We ran r2SCAN+U on the (12-1) surface of La3VO5(OH)3 in P21/m (ending in H (out of VOH) over O, H, O2H, O, VO (out of VOH) and La) and found that its energy of filled surface states above the top of the valence band is 0.14 eV and its direction-averaged surface stress (tensile positive) is 1.4 N/m.
We ran r2SCAN+rVV10 on Sr2Ni3 in P-3m1 and found that its V/N is 24.6 A^3/atom.
We ran r2SCAN meta-GGA on a random alloy of Re0.25Hf0.75 in P63/mmc (remark: The cell didn't keep the structure that is given, since the atoms of one kind of site moved 0.46 Å together, its atoms lie 0.47 Å (rms) from their sites and it was strained by 11%, so its values are those of a distorted form) and found that its alloy formation energy relative to the end members is -74.1 meV atom⁻¹, its symmetric Margules parameter W is -0.395 eV per shared site, its ρ is 15.17 g cm⁻³ and its volume in excess of the Vegard's law prediction is -0.5 %.
We ran r2SCAN meta-GGA on the La2Pt3Al4Si2(001) surface in Cmmm, orthorhombic (La2PtAl2 termination above Pt2Al2Si2) and found that its E_vac − E_F is 3.33 eV.